Crystal & Space group & Functional & Volume [Å^3/atom] \\
\hline
Ca3Pt4Al7 & Immm & DFT-r2SCAN & 19.1 \\
W$_3$Ga$_2$ & No. 127 & DFT-r2SCAN & 15.1 \\